{"compound": "bare α-Al2O3 (0001) substrate", "system": "surface Al atom (bonded to 3 O, and to N of the adsorbate; 0.3 Å above the adsorbate-free surface's top heavy atom; one of 3 alike) beside intact adsorbed Zr(NEtMe)4, coverage 0.73 per nm²", "method": "r2SCAN on r2SCAN+rVV10 geometries", "atoms-in-molecules (AIM) charge on Al in the ground state [e]": 2.46, "Bader charge on core-ionised Al, counting the hole's positive charge [e]": 2.92, "highest minus lowest initial-state Al 2p3/2 core-level shift (CLS) among like atoms [eV]": 0.05}